Calculated properties

r2SCAN predicts that scandium indium nitride (ScInN₂) (space group Pmn2₁) (remark: doubtful) has a hole mass (harmonic mean over directions) of 1.085 m_e.

r2SCAN+D4 predicts that CaMg₂P₂O₈ (space group R3̄) has a hole mass (harmonic mean over directions) of 3.317 m_e.

r2SCAN gives Ga₃Al₃P₅As (space group P3m1) a hole mass (harmonic mean over directions) of 0.356 m_e.

PBEsol predicts that cesium copper cadmium sulfide (CsCuCdS₂) (space group Cmme) (remark: doubtful) has a hole mass (harmonic mean over directions) of 1.260 m_e.

PBEsol gives LiInS2 (space group P-4m2) a hole mass (harmonic mean over directions) of 0.566 m_e, a shear modulus (Hill average) of 16.89 GPa, a Young's modulus (Hill average) of 44.72 GPa, an elastic constant C11 of 85.54 GPa and an elastic constant C12 of 19.17 GPa.

HSE06 predicts that Sr2AgAs (space group Fm-3m) (remark: doubtful: the gap is so narrow that the bands may be inverted) has a hole mass (harmonic mean over directions) of 0.103 m_e.

PBEsol gives Mg₅SSe₃Te (space group R3m) a hole mass (harmonic mean over directions) of 0.476 m_e.

r2SCAN+D3(BJ) predicts that Ca₄BiTe₂Br (space group I4/mmm) has a hole mass (harmonic mean over directions) of 0.491 m_e.

TASK gives francium potassium hydride (Fr₂KH₃) (space group I4/mmm) a hole mass (harmonic mean over directions) of 0.932 m_e.

MS2 predicts that MgAg₂SiSSe₃ (space group Cm) has a hole mass (harmonic mean over directions) of 0.842 m_e.

r2SCAN gives Na₂HfCl₄Br₂ (space group I4/m) (remark: doubtful) a hole mass (harmonic mean over directions) of 2.250 m_e.

r2SCAN+rVV10 predicts that gold chromium selenide (AuCrSe₂) (space group R3m) (remark: doubtful: the gap is so narrow that the bands may be inverted) has a hole mass (harmonic mean over directions) of 0.342 m_e.